the aqueous conversion of [SnCl(H2O)3]⁺ (seesaw, singlet) to [SnCl(H2O)4]⁺ (square pyramidal, singlet) (stoichiometry completed with H₂O(l)) was studied in PBE0-D3(BJ)/SMD//B3LYP-D4 with no outer waters (remark: not checked against measurements), where its standard free energy change ΔG° at 25 °C equals 12.6 kJ mol⁻¹.

the aqueous conversion of [RuO2F(OH)(H2O)] (trigonal bipyramidal, triplet) to [RuO2F(OH)(H2O)] (trigonal bipyramidal, singlet) was studied in r2SCAN-D4/SMD//B3LYP-D4 with no outer waters (remark: not checked against measurements), where its standard free energy change ΔG° at 25 °C equals 7.0 kJ mol⁻¹.

Within r2SCAN-D4/SMD//B3LYP-D4 with no outer waters, the aqueous conversion of [Fe(C6H5N3)(H2O)5]²⁺ (octahedral, quintet, ligand bound by 1 ring N, protonated at ring N) to [Fe(C6H5N3)(H2O)4]²⁺ (trigonal bipyramidal, quintet, ligand bound by 1 ring N, protonated at ring N) (balanced by liquid water; ligand, in any protonation state: benzotriazole) (remark: not checked against measurements) is found to have a standard free energy change ΔG° at 25 °C of 17.5 kJ mol⁻¹.

the aqueous conversion of [Zn(H3SiO4)2(H2O)3] (trigonal bipyramidal, singlet, ligand bound by 2 O, protonated at O ×6) to [Zn(H3SiO4)2(H2O)2] (tetrahedral, singlet, ligand bound by 2 O, protonated at O ×6) (balanced by liquid water; ligand, in any protonation state: silicate) was studied in ωB97M-V/SMD//B3LYP-D4 with no outer waters (remark: not checked against measurements), where its standard free energy change ΔG° at 25 °C equals 1.1 kJ mol⁻¹.

the aqueous conversion of [Ti(SO3)(OH)2(H2O)2] (distorted octahedral, singlet, ligand bound by 2 O) to [Ti(SO3)(OH)2(H2O)3] (octahedral, singlet, ligand bound by 1 O) (balanced by liquid water; ligand, in any protonation state: sulfite) was studied in LC-ωPBE-D3(BJ)/SMD//B3LYP-D4 with no outer waters (remark: not checked against measurements), where its standard free energy change ΔG° at 25 °C equals 28.0 kJ mol⁻¹.

the aqueous conversion of [Fe(C5H7O2)(OH)(H2O)3]⁺ (octahedral, sextet, ligand bound by 2 carbonyl O) to [Fe(C5H7O2)(OH)(H2O)2]⁺ (trigonal bipyramidal, sextet, ligand bound by 2 carbonyl O) (balanced by liquid water; ligand, in any protonation state: acetylacetonate) was studied in LC-ωPBE-D3(BJ)/SMD//B3LYP-D4 with no outer waters (remark: not checked against measurements), where its standard free energy change ΔG° at 25 °C equals 3.6 kJ mol⁻¹.

the aqueous conversion of [Ti(C6H5O2)(OH)(H2O)4]²⁺ (octahedral, singlet, ligand bound by 1 phenolic O, protonated at phenolic O) to [TiO(C6H6O2)(H2O)4]²⁺ (octahedral, singlet, ligand bound by 1 phenolic OH, protonated at coordinated phenolic O and phenolic O) (balanced by liquid water; ligand, in any protonation state: catecholate) was studied in PBE0-D3(BJ)/SMD//B3LYP-D4 with no outer waters (remark: not checked against measurements), where its standard free energy change ΔG° at 25 °C equals 21.1 kJ mol⁻¹.

the aqueous conversion of [Ni(C3H5NO2S)(H2O)3] (octahedral, triplet, ligand bound by 1 amine N, 1 carboxyl O and 1 thiol S) to [Ni(C3H5NO2S)(H2O)2] (square pyramidal, triplet, ligand bound by 1 amine N, 1 carboxyl O and 1 thiol S) (balanced by liquid water; ligand, in any protonation state: L-cysteinate) was studied in LC-ωPBE-D3(BJ)/SMD//B3LYP-D4 with no outer waters (remark: not checked against measurements), where its standard free energy change ΔG° at 25 °C equals 11.8 kJ mol⁻¹.